## cubic Sc₄RhIn (F-43m), (110) surface
DFT-r2SCAN results
specific surface energy: 1.36 J/m²

## B3 AlAs
DFT-HSE06 results
calculated smallest direct gap: 2.87 eV
calculated fundamental gap including spin–orbit effects: 1.99 eV
experiment: smallest direct gap 3.1 eV (zincblende, low temperature), band gap 2.16 eV (298 K)

## tetragonal Mn₃Si (I4/mmm)
r²SCAN, with independent particles results
extinction coefficient k of the film at 365 nm: 2.95
film RI at 365 nm: 2.95

## triclinic K₂Zn(NH₂)₄ (P-1), (110) surface
r²SCAN+rVV10 results
specific surface energy: 0.20 J/m²

## hexagonal RbIn₂As₂ (P6₃/mmc), (11-23) surface
r²SCAN+rVV10 results
electron work function: 3.71 eV

## HfCuSi2 (P4/nmm)
the Boltzmann equation for a metal (r²SCAN, scaled by Ziman's formula, with PBEsol's spin-orbit correction) results
electrical resistivity due to phonon scattering at 77 K in the Ziman approximation, using r2SCAN with any correction for spin-orbit interaction: 2.33 μΩ·cm

## cubic Zr₄ON₃ (Pm-3m)
optB86b-vdW results
net spin moment: 0.00 μB per atom

## delta-Pd₂Al₃, (11-20) surface
r²SCAN+rVV10 results
specific surface energy: 1.71 J/m²